Simulation summary

CsPtF6 (R-3m) / HSE06 hybrid DFT / theoretical bandgap: 1.43 eV